Calculated properties

formula  space group  case  functional  result
hexagonal TaSi₂  -  (112̄0) facet, thickness t = 5.6 Å  DFT (r2SCAN)  mean distance to the nearest neighbour 2.515 Å; distance between the film's outermost nuclei 4.932 Å; shortest distance between two atoms 2.496 Å
FeCoPt  P-6m2  (11-20) surface, 8.2 Å film  DFT (r2SCAN)  mean distance to the nearest neighbour 2.449 Å; distance between the film's outermost nuclei 6.250 Å; shortest distance between two atoms 2.355 Å
OsOCl2  Immm  sheet, 3 layers  r2SCAN+D3(BJ)  mean distance to the nearest neighbour 2.117 Å; height between the outermost atoms 14.33 Å; mean spacing of the layers 5.577 Å
CoTiGe₂  P4/nmm  (100) facet, thickness t = 7.4 Å  DFT (r2SCAN)  mean distance to the nearest neighbour 2.425 Å; distance between the film's outermost nuclei 5.934 Å; shortest distance between two atoms 2.257 Å
KLi2F3  I4/mmm  (100) surface, 7.5 Å film  hybrid DFT (HSE06)  mean distance to the nearest neighbour 1.997 Å; distance between the film's outermost nuclei 5.828 Å; shortest distance between two atoms 1.803 Å
AgCo₄Se₈  F4̄3m  (001) facet, thickness t = 10.0 Å  DFT (r2SCAN)  mean distance to the nearest neighbour 2.331 Å; distance between the film's outermost nuclei 8.049 Å; shortest distance between two atoms 2.233 Å
RuMoGe₄  P2₁/m  (010) facet, thickness t = 5.2 Å  DFT (r2SCAN)  mean distance to the nearest neighbour 2.526 Å; distance between the film's outermost nuclei 3.830 Å; shortest distance between two atoms 2.454 Å
CdZn2O3  I4/mmm  (110) surface, 9.0 Å film  DFT (r2SCAN)  mean distance to the nearest neighbour 2.121 Å; distance between the film's outermost nuclei 7.117 Å; shortest distance between two atoms 2.030 Å
Ni₆MgGe₆  P6/mmm  (101̄1) facet, thickness t = 11.4 Å  DFT (r2SCAN)  mean distance to the nearest neighbour 2.399 Å; distance between the film's outermost nuclei 11.30 Å; shortest distance between two atoms 2.318 Å
InP  P4₂/mnm  (001) facet, thickness t = 18.7 Å  hybrid DFT (HSE06)  mean distance to the nearest neighbour 2.517 Å; distance between the film's outermost nuclei 17.09 Å; shortest distance between two atoms 2.478 Å
Pb4S3Se  Pmmn  (001) surface, 16.8 Å film  hybrid DFT (HSE06)  mean distance to the nearest neighbour 2.802 Å; distance between the film's outermost nuclei 14.92 Å; shortest distance between two atoms 2.756 Å
Al₂CuNi  P4/mmm  (110) facet, thickness t = 6.1 Å  DFT (r2SCAN)  mean distance to the nearest neighbour 2.468 Å; distance between the film's outermost nuclei 4.245 Å; shortest distance between two atoms 2.389 Å